Simulation summary

Crystal	Symmetry	Theory	Magnetisation [T]	Spin polarisation at Fermi level [%]
rhombohedral Co9MgSc2	R-3m	r2SCAN meta-GGA	0.99	-60
monoclinic RuCa2LiO6	P2_1/c	r2SCAN meta-GGA	0.10	100